First-principles data

| Crystal | Space group | Case | Method | Remark | Result |
|---|---|---|---|---|---|
| Al<sub>2</sub>ZnSe<sub>3</sub>Te | P1, #1 | Ag at the Zn position (Ag<sub>Zn</sub>), 1 in 5 | r2SCAN+D3(BJ) | - | total spin magnetic moment of the cell 1 μ_B; largest atomic spin magnetic moment 0.283 μ_B |
| CuRhSe<sub>4</sub> | P2/m, #10 | Mn at the Cu position (Mn<sub>Cu</sub>), 1 in 4 | HISS | - | total spin magnetic moment of the cell 2.365 μ_B; largest atomic spin magnetic moment 4.019 μ_B |
| Co2WSi3 | P-4m2 | neutral Co-on-Si antisite (site 2 of 3), 24-atom cell | mBJ | doubtful: the moment doesn't fit the electron count, so bands are partly filled on this k-mesh | total spin magnetic moment of the cell 2.625 μ_B; largest atomic spin magnetic moment 1.967 μ_B |
| SbBO<sub>3</sub> | - | Zn at the Sb position (Zn<sub>Sb</sub>) in a sheet, 1 in 6 | PBEsol | doubtful | total spin magnetic moment of the cell 0.167 μ_B; largest atomic spin magnetic moment 0.026 μ_B |
| 2H-WSe<sub>2</sub> | - | Ge at the W position (Ge<sub>W</sub>), 1 in 18 | r2SCAN+D3(BJ) | - | total spin magnetic moment of the cell 2 μ_B; largest atomic spin magnetic moment 0.214 μ_B |
| thortveitite-type Sc<sub>2</sub>Ge<sub>2</sub>O<sub>7</sub> | - | W at the Sc position (W<sub>Sc</sub>), 1 in 8 | r2SCAN | - | total spin magnetic moment of the cell 3 μ_B |
| Hg<sub>2</sub>Cd<sub>4</sub>SSe<sub>5</sub> | R3, #146 | neutral missing Hg atom (v<sub>Hg</sub>) (site 2 of 2), 24-atom cell | PBEsol | doubtful: the moment doesn't fit the electron count, so bands are partly filled on this k-mesh | total spin magnetic moment of the cell 1.19 μ_B; largest atomic spin magnetic moment 0.159 μ_B |
| K<sub>2</sub>H<sub>2</sub>AlOF<sub>5</sub> | Cmcm, #63 | Sn at the Al position (Sn<sub>Al</sub>), 1 in 4 | r2SCAN+D3(BJ) | doubtful: it relaxed to a cell whose proportions differ from the given one's by over 8% | total spin magnetic moment of the cell 1 μ_B; largest atomic spin magnetic moment 0.244 μ_B |
| ZnTe | P6422 | Ga substituting for Zn, 1 in 12 | WC | doubtful | total spin magnetic moment of the cell 0.000 μ_B; largest atomic spin magnetic moment 0.000 μ_B |
| wolframite-type MoNiO<sub>4</sub> | - | Rh at the Ni position (Rh<sub>Ni</sub>), 1 in 4 | r2SCAN | not the ground state | total spin magnetic moment of the cell 5 μ_B; largest atomic spin magnetic moment 1.619 μ_B |
| Si-I | - | Cd substitutional (Cd<sub>Si</sub>), 1 in 54 | r2SCAN | doubtful: the moment doesn't fit the electron count, so bands are partly filled on this k-mesh | total spin magnetic moment of the cell 1.25 μ_B; largest atomic spin magnetic moment 0.088 μ_B |
| Sr<sub>4</sub>Ba<sub>3</sub>O<sub>7</sub> | Immm, #71 | P at the O position (P<sub>O</sub>) (site 4 of 4), 1 in 14 | AM05 | - | total spin magnetic moment of the cell 0.999 μ_B; largest atomic spin magnetic moment 0.677 μ_B |
| Ag2Cr2O7 | P-1 | Mg substituting for Ag (5-fold site), 1 in 8 | PBEsol | - | total spin magnetic moment of the cell 1 μ_B; largest atomic spin magnetic moment 0.222 μ_B |
| MnCuNaSe<sub>2</sub> | Cm, #8 | neutral Se antisite on the Cu site (Se<sub>Cu</sub>), 30-atom cell | PBEsol | - | total spin magnetic moment of the cell 1 μ_B; largest atomic spin magnetic moment 3.944 μ_B |
| double perovskite NbYbBa<sub>2</sub>O<sub>6</sub> | - | N at the O position (N<sub>O</sub>), 1 in 18 | PBEsol | 4f levels left out; 4f moments left out | total spin magnetic moment of the cell 1.001 μ_B; largest atomic spin magnetic moment 0.480 μ_B |
| Al<sub>2</sub>In<sub>2</sub>ScN<sub>5</sub> | Cm, #8 | neutral missing Al atom (v<sub>Al</sub>) (site 2 of 2), 30-atom cell | r2SCAN | doubtful: the moment doesn't fit the electron count, so bands are partly filled on this k-mesh | total spin magnetic moment of the cell 2.704 μ_B; largest atomic spin magnetic moment 0.555 μ_B |
| PdPt<sub>14</sub>Mn | P4/mmm, #123 | neutral missing Pt atom (v<sub>Pt</sub>) (site 2 of 5), 32-atom cell | PBEsol | doubtful | total spin magnetic moment of the cell 9.788 μ_B |
| Cs2AgCl | Cmcm | neutral Cl vacancy, 40-atom cell | HSE06 | - | total spin magnetic moment of the cell 1 μ_B; largest atomic spin magnetic moment 0.012 μ_B |
| triclinic Cu2ZrSSeTe | #2 | neutral antisite selenium on the copper sublattice (SeCu) (next to 1 Cu, 2 S, 2 Se and 2 Zr), periodic cell with 24 atoms | r2SCANh | doubtful | total spin magnetic moment of the cell 0.500 μ_B; largest atomic spin magnetic moment 0.162 μ_B |
| AlYO<sub>3</sub> | Pnma, #62 | Cr at the Al position (Cr<sub>Al</sub>), 1 in 8 | r2SCAN | - | total spin magnetic moment of the cell 3 μ_B; largest atomic spin magnetic moment 2.499 μ_B |
| CrCsP<sub>2</sub>S<sub>7</sub> | C2, #5 | Sb at the S position (Sb<sub>S</sub>) (site 4 of 4), 1 in 28 | PBEsol | - | total spin magnetic moment of the cell 11 μ_B; largest atomic spin magnetic moment 2.663 μ_B |
| RhNiF<sub>6</sub> | R-3, #148 | neutral missing F atom (v<sub>F</sub>), 32-atom cell | r2SCAN | - | total spin magnetic moment of the cell 11 μ_B; largest atomic spin magnetic moment 1.816 μ_B |
| WTiK<sub>2</sub>N<sub>4</sub> | I-4, #82 | neutral Ti antisite on the W site (Ti<sub>W</sub>), 40-atom cell | TM | - | total spin magnetic moment of the cell 1.998 μ_B; largest atomic spin magnetic moment 0.213 μ_B |
| EuRbS<sub>2</sub>O<sub>8</sub> | C2/c, #15 | neutral missing O atom (v<sub>O</sub>) (site 2 of 4), 48-atom cell | r2SCAN | - | total spin magnetic moment of the cell 26 μ_B; largest atomic spin magnetic moment 6.243 μ_B |